* Fe2CoPt (Cmcm), (001) surface, 6.1 Å film: DFT (r2SCAN) DOS near E$_{F}$ (about ±0.2 eV) 0.439 states/eV per atom, spin polarization ratio near the Fermi energy -48.45 %, maximum atom-resolved spin moment 3.294 μ_B